[harmonic transition-state theory on RPBE//rev-vdW-DF2] reaction Mo(cyclo[CCHCHCHCH])(Cp)* → Mo(Cp)* + cyclo[CCHCHCHCH]* on Si-terminated Mo3Si(110): log10 of the forward rate constant in s⁻¹ (200 °C) = 4.7, log10 of the forward rate constant in s⁻¹ (300 °C) = 6.2, log10 of the forward rate constant in s⁻¹ (400 °C) = 7.2, log10 of the backward rate constant in s⁻¹ (300 °C, per site at unit coverages) = 2.0
[r²SCAN+rVV10//rev-vdW-DF2] surface reaction NH2_ads → NH_ads + H_ads on single-crystal W(110) (remark: not checked against measurements): reaction energy (each species adsorbed separately) = -1.17 eV
[HSE06 on r²SCAN+rVV10 geometries] Al,Nb co-doped antipolar orthorhombic Pbca Hf0.5Zr0.5O2 with 12.5% Al and 12.5% Nb on the cation sites, zero stress, one Hf12Zr12Al4Nb4O64 special quasirandom structure (SQS) (remark: not checked against measurements): calculated band gap (counting any defect levels) = 4.37 eV
[r²SCAN + T-matrix] zinc-blende GaAs (space group F-43m), interstitial Mg, charge +2 (remark: not checked against measurements; the defect's scattering is probably a little low; a weak resonance can come from the cell's size): resonant phonon-scattering frequency = 4.4 THz
[LAK on r²SCAN geometries] amorphous In-Ga oxide (In:Ga = 3:1), O atom (bonded to 2 In and 1 Ga; 2.46 Å from the defect) at interstitial H (charge -1; as H on metal; nearest metals In at 1.8 Å, In at 2.0 Å, Ga at 2.4 Å, In at 2.9 Å and In at 3.5 Å) (remark: such values missed their lab check; a learned potential made the glass; usually not the lowest form at this charge; includes a lasting rearrangement of the glass): quadrupole coupling C_Q of ¹⁷O = 4.57 MHz
[scalar-relativistic CCSD(T)] isolated neutral As–Te atom pair, most stable electronic state found, E = 0 for the dissociated atoms (remark: not checked against measurements): interaction energy (1.4 Å apart) = 36.02 eV, interaction energy (1.5 Å apart) = 23.02 eV, interaction energy (1.6 Å apart) = 14.04 eV, interaction energy (1.8 Å apart) = 3.702 eV, interaction energy (2 Å apart) = -0.802 eV, interaction energy (2.2 Å apart) = -2.419 eV
[ωB97X-D3(BJ)] transition state of the gas-phase reaction RuCp2 + Si(NH2)4 → Ru(NH2)Cp + Si(NH2)3(cyclo[CHCHCHCHCH]), singlet path, step 1 of 2; second reactant: a molecular model of an amino group; surface modeled: silicon nitride (remark: another of the model's groups binds in the highest saddle, which may lie too low): Ru-C distance (bond that the reaction breaks) = 2.13 Å, Ru-C Mayer bond order (bond that the reaction breaks) = 1.60, Si-N distance (bond that the reaction breaks) = 1.88 Å, Si-N Mayer bond order (bond that the reaction breaks) = 0.77, Ru-N distance (bond that the reaction forms) = 2.12 Å, Ru-N Mayer bond order (bond that the reaction forms) = 0.49
[PBEsol on rescaled r²SCAN geometries] cubic Rh (space group Fm-3m), bound vacancy–fluorine pair, F adjacent to 9 Rh, relative to the vacancy-free host and F2 gas (remark: not checked against measurements): solution energy (without zero-point energy) = 1.56 eV, solution energy (with zero-point energy from r2SCAN) = 1.55 eV
[r²SCAN+rVV10] SiO2(101) (α-cristobalite, single SiOH: 4.9 nm⁻²), surface O atom (bonded to Si, and to Hf of the adsorbate; 0.3 Å below the adsorbate-free surface's top heavy atom) beside the adsorbed product of the step O-Hf(NEtMe)3* + iPrOH → O-Hf(NEtMe)2(OiPr)* + HNEtMe (earlier: Hf(NEtMe)4 binds at O-H and loses NEtMe as HNEtMe), 0.61 nm⁻² coverage (remark: the product may have lower forms): bond length O-Si = 1.59 Å, bond length O-Hf (to the adsorbate) = 1.98 Å
[RPBE + transition-state theory with r²SCAN vibrations] hexagonal Al5W (space group P6322), 0.2 at.% Al-rich (remark: the same calculation in r2SCAN missed its lab check on diffusion in compounds; a lower path may exist): Arrhenius activation energy at 300 °C of the net-transport (not tracer) diffusivity of whole formula units (in the basal plane) = 4.66 eV, log10 of the net-transport (not tracer) diffusivity of whole formula units in cm²/s at 100 °C (in the basal plane) = -64.3, log10 of the net-transport (not tracer) diffusivity of whole formula units in cm²/s at 300 °C (in the basal plane) = -42.4, log10 of the net-transport (not tracer) diffusivity of whole formula units in cm²/s at 400 °C (in the basal plane) = -36.3
[HSE06 on r²SCAN geometries] InGaZnO4 quenched into the amorphous state at 270 K ps⁻¹, Zn atom (bonded to 5 O; 3.33 Å from the defect) at an O vacancy holding one H (charge -1; as H on metal; the missing O was bonded to 1 In, 1 Ga and 2 Zn; nearest metals Zn at 1.7 Å, Zn at 1.8 Å, Ga at 1.8 Å, In at 2.6 Å and Zn at 3.3 Å) (remark: such values missed their lab check; a learned potential made the glass; it may ionize in a larger cell; metals trap two of the electrons, and in HSE06 such forms are almost never as stable as charge +1): quadrupole coupling C_Q of ⁶⁷Zn = 20.2 MHz
[DD-PBE0] V_O in a-In-Ga-O (In:Ga = 2:1) (remark: a learned potential made the glass; may be too deep; leaves out levels buried in the valence band; some of its traps are shallow in r2SCAN, and may ionise in a larger cell): standard deviation over sites of the filled Kohn-Sham defect level (charge 0) = 0.43 eV
[PBEsol (partly with r²SCAN force constants) + T-matrix and Boltzmann transport] Si, substitutional Mn, charge state 0, 3 unpaired spins (remark: the same calculation in r2SCAN missed its lab check; leaves out scattering by the defect's spin or reorientation; rough, as it's largely extrapolated to long waves; rough, as its electronic state depends on the k-points; rough, as an atom is too loosely held to be harmonic): lattice thermal conductivity at 300 K (1e21 defects/cm³) = 5.66 W/(m K)
[r²SCAN with HSE06 band edges + a hydrogenic model with r²SCAN's band mass] alpha-Ga2O3 (space group R-3c), interstitial Ti, in the growth that favours it most, with chemical potentials relative to the elements of -3.44 eV for Ti (remark: a lower state may be missing; not converged with the cell's size; not checked against measurements): formation energy with Fermi level at valence band top (charge +1) = 2.36 eV
[r²SCAN with semicore states] amorphous In-Ga-Zn-O (In:Ga:Zn = 2:1:1), Zn atom (bonded to 4 O at 1.89 to 2.05 Å), quenched sample no. 7, free of defects (remark: such values missed their lab check; a learned potential made the glass): quadrupole coupling C_Q of ⁶⁷Zn = 24.4 MHz
[a collision-limit estimate on ωB97M-V//PBE0-D3(BJ)] gas-phase reaction TiCp2Me2 → TiCpMe2 + Cp (remark: not checked against measurements; unsure, as CCSD(T) disagrees): log10 of an upper bound on the high-pressure rate constant in s⁻¹ (200 °C) = -10.9, log10 of an upper bound on the high-pressure rate constant in s⁻¹ (300 °C) = -5.2, log10 of an upper bound on the high-pressure rate constant in s⁻¹ (400 °C) = -1.1
[transition-state theory on r²SCAN+rVV10] bare Mo(110), iodoethane adsorbed, 1.12 nm² cell, gas at 10 Pa: log10 of the equilibrium fractional coverage by the intact molecule, ignoring reactions (250 °C) = 0.0
[binary-encounter-Bethe (BEB) theory on Hartree-Fock orbitals with an ωB97M-V threshold] gaseous In(iPr)3, name: triisopropylindium (remark: not checked against measurements): total electron-impact ionization cross section at 8 eV = 0.0620 Å², total electron-impact ionization cross section at 10 eV = 0.983 Å², total electron-impact ionization cross section at 12 eV = 1.85 Å², total electron-impact ionization cross section at 15 eV = 4.31 Å², total electron-impact ionization cross section at 20 eV = 10.6 Å², total electron-impact ionization cross section at 30 eV = 19.9 Å²
[r²SCAN + Boltzmann transport with a constant mean free path] tetragonal BaPdSi3 (space group I4mm), r2SCAN-relaxed structure (remark: this method missed its lab check; the bands' parts of the mean Hall coefficient nearly cancel, so unequal scattering could change even its sign): ordinary weak-field Hall coefficient at 295 K (negative if electron-like) (field along a) = 0.223 ×10⁻¹⁰ m³/C, ordinary weak-field Hall coefficient at 295 K (negative if electron-like) (field along c) = 0.801 ×10⁻¹⁰ m³/C, ordinary weak-field Hall coefficient at 295 K (negative if electron-like) (averaged over directions) = 0.415 ×10⁻¹⁰ m³/C
[r²SCAN (VASP)] hexagonal SiC (space group P63mc), interstitial sodium at a (0001) single Shockley-type stacking fault, (3,1) in Zhdanov notation,, 4H crystal, Zhdanov numbers ordered toward the Si face, Q = +1, vs. the same defect at its minimum-energy bulk position on the energetically favored side of the polar fault (remark: not checked against measurements; uncertain by about 0.005 eV from the potential step across the fault): site energy (0.3 Å from the fault's middle towards the cation face, beside 4 C) = 1.445 eV, site energy (0.3 Å from the fault's middle towards the anion face, beside 4 Si and 6 C) = 1.829 eV, site energy (2.2 Å from the fault's middle towards the anion face, beside 4 C) = 1.417 eV, site energy (2.5 Å from the fault's middle towards the cation face, beside 3 C and 3 Si) = 0.054 eV, site energy (2.8 Å from the fault's middle towards the anion face, beside 4 Si and 6 C) = 1.798 eV, site energy (5.0 Å from the fault's middle towards the cation face, beside 3 C and 3 Si) = 0.006 eV
[ωB97M-V//ωB97X-D3(BJ)] the gas-phase ligand exchange NbCl5 + Al(C2H5)3 → Nb(C2H5)Cl4 + Al(C2H5)2Cl (remark: not checked against measurements): reaction enthalpy at 298 K = -77.6 kJ/mol, Gibbs energy of reaction at 100 °C and 1 bar = -81.8 kJ/mol, Gibbs energy of reaction at 200 °C and 1 bar = -83.3 kJ/mol, Gibbs energy of reaction at 300 °C and 1 bar = -84.9 kJ/mol, Gibbs energy of reaction at 400 °C and 1 bar = -86.5 kJ/mol
[r²SCAN+rVV10] bare ruthenium(0001), reaction C6H15O3Si* + H2 → Si(nPr)(OMe)3 + H* at a full inhibitor layer of trimethoxy(propyl)silane (bound by Si(nPr)(OMe)3 → SiC6H15O3* + ½ H2; 1.9 per nm²), 1.57 nm² supercell (remark: this method missed its lab check on layers' densities and losses; a barrierless path may exist; a higher saddle may lie on the way; the reference surface relaxed to a lower form): transition-state energy (relative to the separated reactants) = -0.39 eV, largest barrier from a minimum on the path itself = 0.66 eV
[r2SCAN] amorphous In-Ga-Zn-O (In:Ga:Zn = 10:1:1), O atom (neighbours In at 2.11 Å (which has 3 O), In at 2.19 Å (6 O), In at 2.21 Å (6 O), In at 2.33 Å (6 O); 3.4 Å from the defect) at an O vacancy (charge +1; the missing O was bonded to 3 In and 1 Zn; nearest metals In at 2.2 Å, In at 2.2 Å, Zn at 2.7 Å, In at 2.8 Å and Zn at 3.7 Å) (remark: not checked against measurements; a learned potential made the glass; this form is never the stable one in HSE06): isotropic ¹⁷O hyperfine coupling = -35.5 MHz, principal ¹⁷O hyperfine value (smallest in size) = -25.5 MHz, principal ¹⁷O hyperfine value (middle in size) = -25.7 MHz, principal ¹⁷O hyperfine value (largest in size) = -55.3 MHz
[PBEsol] monoclinic Hf0.5Zr0.5O2, space group P21/c, with Si substituted on 6.25% of the cation sublattice, polar-phase (111) in-plane lattice, ε∥ = -3%, this phase in its lowest-energy epitaxial orientation, single quasirandom Hf15Zr15Si2O64 supercell (remark: not checked against measurements; the monoclinic phase is strongly distorted): shortest edge of the pseudocubic cell = 5.003 Å, middle edge of the pseudocubic cell = 5.125 Å, longest edge of the pseudocubic cell = 5.334 Å